Task: estimate the r2SCAN result for interstitial F at the Lomer edge dislocation in Si [Fd-3m] (Burgers vector 1/2⟨110⟩, line along ⟨110⟩, glide plane (001), core structure: 5/7 ring, one defect per 15.4 Å of line) (remark: the crystal between the cell's cores is strongly sheared).
Answer: nearest-neighbour distance of F in the bulk, charge state +1 1.75 Å and Löwdin partial charge of F in the bulk for the +1 charge state -0.41 e

Task: estimate the PBEsol result for an interstitial fluorine atom at a ⟨100⟩-type edge dislocation in tungsten (W) [Im-3m, cubic] (Burgers vector b = ⟨100⟩, ξ = ⟨011⟩, glide on (011), linear defect density of 1 per 8.9 Å).
Answer: F nearest-neighbour distance at the dislocation core 2.19 Å, Löwdin atomic charge of F at the dislocation core -0.39 e, distance of the lowest-energy site from the dislocation core centre 1.7 Å and excess Voronoi cell volume at its preferred segregation site in the solute-free core 14.2 %

Task: estimate the PBEsol result for fluorine interstitial at an edge dislocation with Burgers vector b = 1/2⟨110⟩ in palladium (Pd) [Fm-3m, cubic] (slip vector 1/2⟨110⟩ on (111), line sense along ⟨112⟩, one defect per 9.5 Å of dislocation length).
Answer: shortest interatomic distance to F in the bulk crystal 2.04 Å and Löwdin charge of F in the bulk -0.47 e

Q: What does PBEsol give for fluorine interstitial at a 71° mixed dislocation with Burgers vector b = 1/2⟨111⟩ in molybdenum (Mo) [Im-3m, cubic] (slip vector 1/2⟨111⟩ on (110), line sense along ⟨111⟩, one defect per 8.1 Å of dislocation length)?
A: The shortest interatomic distance to F in the bulk crystal is 2.02 Å and the Löwdin charge of F in the bulk is -0.32 e.

Q: What does r2SCAN give for interstitial F at the C core of the basal 90° Shockley partial in SiC [P63mc] (4H polytype, Burgers vector 1/3⟨1-100⟩, line along ⟨11-20⟩, glide plane (0001), core structure: glide set, with the single-period reconstruction, one defect per 12.3 Å of line)?
A: The nearest-neighbor distance of F at the dislocation core, charge state +2 is 1.76 Å, the Löwdin charge on F at the dislocation core in charge state +2 is -0.39 e, the distance from the dislocation core center to the most stable site, q = +2 is 1.4 Å and the excess Voronoi volume of its most stable site in the clean dislocation core, for charge state +2 is -1.8 %.

Task: estimate the PBEsol result for fluorine interstitial at an edge dislocation with Burgers vector b = 1/2⟨110⟩ in iridium (Ir) [Fm-3m, cubic] (slip vector 1/2⟨110⟩ on (111), line sense along ⟨112⟩, one defect per 9.4 Å of dislocation length).
Answer: F nearest-neighbour distance at the dislocation core 1.98 Å, Löwdin atomic charge of F at the dislocation core -0.46 e, distance of the lowest-energy site from the dislocation core centre 3.8 Å and excess Voronoi cell volume at its preferred segregation site in the solute-free core 5.9 %

Task: estimate the PBEsol result for fluorine interstitial at an edge dislocation with Burgers vector b = 1/2⟨110⟩ in copper (Cu) [Fm-3m, cubic] (slip vector 1/2⟨110⟩ on (111), line sense along ⟨112⟩, one defect per 8.7 Å of dislocation length).
Answer: shortest interatomic distance to F in the bulk crystal 1.92 Å and Löwdin charge of F in the bulk -0.63 e